Computed values

near-interface V_Ga at HfO$_{2}$/GaAs(110), 5.0 Å into GaAs from interface 2, lower (110) face of GaAs against HfO$_{2}$, site bonded to 4 As; r2SCAN (remark: one site in one model; the same calculation in HSE06 missed its lab check); trap energy E$_{T}$ − E$_{V}$ for the -2/-3 transition, with respect to the GaAs valence band: 0.52 eV
an As vacancy near the interface of Al2O3 on Ga-terminated GaAs(001), 4.7 Å into the GaAs from interface 1, the upper cation-terminated (001) face of GaAs against Al2O3, at a site bonded to 4 Ga; HISS (remark: one site in one model; a metastable level in HSE06; a nearby site is lower; a lower state of another sort isn't counted; the same calculation in HSE06 missed its lab check); trap energy E$_{T}$ − E$_{V}$ for the +3/+2 transition, with respect to the GaAs valence band: 0.24 eV